HSE06-D3(BJ)//r²SCAN+rVV10 gives the reaction O-H* + Hf(MeCp)2Me2 → O-Hf(MeCp)2Me* + CH4 (Hf(MeCp)2Me2 = dimethylbis(methylcyclopentadienyl)hafnium) on amorphous SiO2 with 4.1×10¹⁴ OH/cm² (1.45 nm² cell) (remark: r2SCAN+rVV10 missed its lab check on barriers; one patch of a glass that a learned potential made; the slab has a lower form) an activation barrier (from the adsorbed state) of 0.64 eV and a transition-state energy (relative to the separated reactants) of -0.59 eV.

r²SCAN+rVV10 gives the reaction Cl* + H* → HCl(g) (recombinative desorption) at neighbouring atoms of two dimers in one row (Ge-Cl and Ge-H) on otherwise H-covered germanium(001)-2×1, strained by +1.5% in-plane (2.64 nm² cell) (remark: this method missed its lab check on barriers; no saddle was found) an activation barrier of 2.36 eV.